Simulation summary

V_O in a-In-Ga-Zn-O (In:Ga:Zn = 3:1:2), 168-atom model no. 6 by HSE06 + transition-state theory with r2SCAN prefactors (remark: a learned potential made the glass; not checked against measurements; corrected for the glass's own relaxation; a lower path may be missing) → log10 of the defect diffusion coefficient in cm²/s at 200 °C, with the Fermi level at the CBM and trapping at charge 0 -16.4
oxygen vacancy in amorphous mixed Ga–Zn oxide, metal ratio Ga:Zn = 1:1, 162-atom model no. 4 by HSE06 (relaxed in HSE06) + transition-state theory with r2SCAN prefactors (remark: a learned potential made the glass; not checked against measurements; corrected for the glass's own relaxation) → lg(D / cm² s⁻¹) at 100 °C for q = +2 -26.1, lg(D / cm² s⁻¹) at 200 °C for q = +2 -20.8, lg(D / cm² s⁻¹) at 300 °C for q = +2 -17.3, lg(D / cm² s⁻¹) at 400 °C for q = +2 -15.0